Calculated properties

trigonal KYPdCl6 (P312, no. 149) by r²SCAN+rVV10 → total magnetic moment per atom 0.00 μB/atom
orthorhombic WMoC2 (Imm2, no. 44) by r²SCAN → n(W 5d) per atom summed over filled states 4.6, centre of gravity of the occupied W 5d states with respect to the Fermi energy -4.14 eV, n(Mo 4d) per atom summed over filled states 4.9, centre of gravity of the occupied Mo 4d states with respect to the Fermi energy -3.79 eV, n(C 2p) per atom summed over filled states 3.2, centre of gravity of the occupied C 2p states with respect to the Fermi energy -4.31 eV
rhombohedral SnSbSe (R-3m, no. 166) by r²SCAN+rVV10 → electric field gradient (EFG) Vzz at selenium nuclei -11.3 ×10²¹ V/m², selenium electric field gradient (EFG) asymmetry parameter 0.00
Zr2Ni6Al (P-3m1) by r²SCAN → electric field gradient (EFG) Vzz at zirconium nuclei 1.64 ×10²¹ V/m², zirconium electric field gradient (EFG) asymmetry parameter 0.00, abs(CQ) for Zr 6.98 MHz, highest ν_NQR(Zr) 2.09 MHz, electric field gradient (EFG) Vzz at nickel nuclei -2.19 ×10²¹ V/m², nickel electric field gradient (EFG) asymmetry parameter 0.96
orthorhombic MnTi2NbO8 (Cmmm, no. 65) by r²SCAN+U → calculated Eg 1.42 eV
AuBi (P63/mmc) by r²SCAN+rVV10 → CIELAB lightness L* 79, CIE 1976 a* coordinate 8, yellowness (b*) 2, metric chroma C*ab 8
monoclinic CsV(C2O4)2·6H2O (C2/m, no. 12) by r²SCAN+U+rVV10 shifted to the HSE06 gap → refractive index n (λ → ∞) 1.57, high-frequency dielectric constant ε∞ 2.46, index of refraction n for 589 nm light 1.58, Δn (long-wavelength limit) 0.210, optical birefringence at 589 nm 0.226, νd 48
monoclinic La4Rh2Sn (Cc, no. 9) by r²SCAN → DOS at the Fermi level (SOC included) 0.68 per eV per atom
orthorhombic MgMn2S4 (Imma, no. 74) by r²SCAN shifted to the HSE06 gap → calculated absorption threshold measured from the band-gap energy 0.42 eV, energy at which direct absorption first reaches 10 per micrometre 1.58 eV, absorption coefficient at 589 nm from direct transitions 8.1 per μm, maximum theoretical PV efficiency for a 0.5-micrometer-thick absorber (direct absorption only) 16.8 %
PtRu2O6 (P-3m1) by r²SCAN → K0 181 GPa
kappa-Zr9Re4B by r²SCAN → DOS at the Fermi level (SOC included) 0.69 per eV per atom
maricite-type AgMnVO4 by r²SCAN+U shifted to the HSE06 gap → index of refraction for a-polarized light (589 nm) 2.31, real part of the refractive index for E ∥ b at 589 nm 2.40, refractive index for 589 nm light polarised parallel to the c-axis 2.37
hexagonal ScNi6Ge4 (P-6m2, no. 187) by r²SCAN → ε″ (interband, 3 eV) 15, ε″ (interband, 5 eV) 9.8
monoclinic Eu(NH3)2Cl2 (C2/m, no. 12) by r²SCAN+rVV10 shifted to the HSE06 gap → refractive index at 589 nm in a direction 46° from the a axis 1.55, n(589 nm) at 41° from c 1.61, real part of the refractive index for E ∥ b at 589 nm 1.65
BaNi2Ge2 (I4/mmm) by r²SCAN → DOS(EF) 0.52 per eV per atom
monoclinic Ca2TeO5 (C2/c, no. 15) by r²SCAN → K0 110 GPa